Simulation summary

Hf₂ON₂ in P1, triclinic by r²SCAN shifted to the HSE06 gap -> onset of direct absorption at 1 per μm 3.77 eV, computed onset above band gap 0.56 eV, onset of direct absorption at 10 per μm 4.24 eV, direct absorption at 589 nm 0.00 per μm, efficiency of an ideal solar cell 0.5 μm thick by direct absorption 0.6 %
Rb₄KNp₃O₁₂ in Im3̄m, cubic by r²SCAN -> electron density of states mass 25 m_e, effective density of conduction states at 300 K 3.1e+21 per cm³, distance to the next conduction band of its spin 0.45 eV, hole density of states mass 27 m_e, effective density of valence states at 300 K 3.4e+21 per cm³, distance to the next valence band of its spin 0.60 eV
Ba₃Ca₂Bi₄ in C2/m, monoclinic by r²SCAN+rVV10 -> interband ε2 (0.5 eV) 2.5, interband ε2 (0.75 eV) 2.6, interband ε2 (1 eV) 1.6, interband ε2 (1.25 eV) 1.6, interband ε2 (1.5 eV) 1.8, interband ε2 (2 eV) 8.5
double perovskite Ca₂FeReO₆ by r²SCAN+U -> mean Bader charge (Ca) 1.61 e, mean Bader charge (Fe) 1.54 e, mean Bader charge (Re) 2.79 e, mean Bader charge (O) -1.26 e
YZnGa in P6̄m2, hexagonal by r²SCAN -> mean Bader charge (Y) 1.62 e, mean Bader charge (Zn) -0.68 e, mean Bader charge (Ga) -0.94 e
La3Cu2Zn in P4/mmm by r²SCAN -> states at the Fermi level 0.85 per eV per atom
NaEuB₁₂ in Fm3̄m, cubic by r²SCAN -> states at the Fermi level 0.13 per eV per atom
Y₃PdSi₂ in Pnma, orthorhombic by r²SCAN -> nearest neighbours (Pd–Si) 2.55 Å, nearest neighbours (Y–Pd) 2.88 Å
RbKSn₂Bi₂ in P3m1, trigonal by r²SCAN shifted to the HSE06 gap + spin-orbit coupling -> computed onset above band gap 0.09 eV, onset of direct absorption at 10 per μm 1.18 eV, direct absorption at 589 nm 38 per μm, efficiency of an ideal solar cell 0.5 μm thick by direct absorption 0.4 %
C₂₆H₃₀N₈O₆S₂ in P1̄, triclinic by r²SCAN+rVV10 -> computed least direct gap 2.04 eV
Zr₄IrAl in I422, tetragonal by r²SCAN -> interband ε2 (3 eV) 12, interband ε2 (5 eV) 10
Y₅Bi in Cmmm, orthorhombic by r²SCAN -> unscreened plasma energy of free electrons 2.56 eV, least unscreened plasma energy over polarisations 2.37 eV, lowest plasmon 12.88 eV, plasmonic quality −ε1/ε2 at 633 nm 0.10, sunlight absorbed by an opaque piece 45 %, daylight through a 10 nm film 33 %